DFT results

| Compound | System | Method | Remark | Shortest nonbonded H···Co distance between adsorbate H and surface Co [Å] | Largest change in Br-H bond length on adsorption [Å] |
|---|---|---|---|---|---|
| HBr on H-precovered Co(0001) at one monolayer, H in fcc hollows | molecular adsorption, coverage 1.19 nm⁻² | r2SCAN+rVV10 | - | 3.08 | 0.007 |
| HBr on unpassivated CoSi₂(111), Si-Co-Si trilayer-terminated | molecular adsorption, coverage 0.91 nm⁻² | r2SCAN+rVV10 | at best metastable, as a reacted form is lower in r2SCAN+rVV10 | 2.66 | 0.025 |